{"compound": "amorphous InGaZnO4 (cooled at 270 K/ps)", "system": "O atom (bonded to 1 In and 2 Ga at 1.86 to 2.23 Å), defect-free, quenched sample 3", "method": "LAK on r2SCAN geometries", "remark": "such values missed their lab check; a learned potential made the glass", "C_Q (e²qQ/h) of ¹⁷O [MHz]": 5.04}